First-principles data

| compound | space group | case | functional | atomic volume [Å3/atom] |
|---|---|---|---|---|
| Ti3S | Cmcm | - | DFT-r2SCAN | 15.0 |
| ordered Ta0.5Nb0.5Os4 | P4/m | - | DFT-r2SCAN | 14.8 |
| CuHfO3 | P21 | - | DFT-r2SCAN | 11.6 |
| BaInNb2N5 | Pna21 | - | DFT-r2SCAN | 17.6 |
| CaY2Po4 | Cmcm | - | r²SCAN+rVV10 | 35.5 |
| Hf2Se5 | C2/m | - | r²SCAN+rVV10 | 25.6 |
| Sc6Ge | Pbcm | - | DFT-r2SCAN | 23.9 |
| HfB4O8 | Pnma | - | DFT-HSE06 | 8.2 |
| SnMoN | P4/nmm | - | r²SCAN+rVV10 | 17.1 |
| AcAgO2 | R-3m | - | DFT-r2SCAN | 21.2 |
| V4BeC4 | I4/m | - | DFT-PBEsol | 9.4 |
| BaLaMnF7 | P212121 | - | r²SCAN+U | 14.7 |
| Y2MoN4 | P21/c | - | DFT-r2SCAN | 14.0 |
| CaZrO | P4/nmm | - | DFT-r2SCAN | 17.5 |
| Co13Ir2Pd2B2 | P2/m | - | DFT-r2SCAN | 11.4 |
| HfNi4As4 | Pm | - | r²SCAN+rVV10 | 14.5 |
| Zr2GeO2 | Pmma | - | DFT-r2SCAN | 16.4 |
| CoIr3 | I4/mmm | - | DFT-r2SCAN | 13.6 |
| Ba2Sm2Mn4O11 | Ibam | - | DFT-r2SCAN | 12.4 |
| La2Mg3N4 | P21/m | - | DFT-r2SCAN | 15.5 |
| Cu3Ni4O7 | P1 | - | r²SCAN+U | 9.4 |
| NiSnSb2S6 | P21/c | no spin | r²SCAN+rVV10 | 21.9 |
| Li5(B2H7)2(BH4)3 | P21/c | - | DFT-r2SCAN | 8.3 |
| potassium cyanide | Cc | - | DFT-r2SCAN | 22.5 |